Simulation summary

rVV10 predicts that hexagonal NbReS₄ in No. 187 has a net magnetic moment of 0.04 μB/atom.
HSE06 predicts that a two-dimensional (2D) nanosheet of VS₂ (cell parameters taken from WS₂) has a net magnetic moment of 0.33 μB/atom.